Computed values

[r²SCAN+rVV10] LiBaI3 [#74]: volume per atom = 36.8 A^3/atom
[PBEsol] Tl2Hg3S4 [#156]: mass per unit volume = 7.96 g/cc
[r2SCAN] LiEu4MgN2 [#166]: maximum local magnetic moment = 6.63 μ_B, μ0M = 1.71 T, unsigned degree of spin polarisation at EF = 78 %, min(E_non-FM) − EFM = 12 meV per magnetic atom
[r²SCAN+rVV10] TlTiTe2 [#160]: volume per atom = 28.2 A^3/atom
[HSE06] OsPS [#14]: calculated smallest direct gap = 2.51 eV
[r2SCAN] LiMgAuSn [#216]: magnetization M = 0.00 μB/atom
[HSE06] Li5PrO4 [#82] (remark: 4f levels left out): calculated energy gap = 4.06 eV
[r²SCAN+U] CaMnTi2O6 [P42mc]: magnetization M = 0.00 μB/atom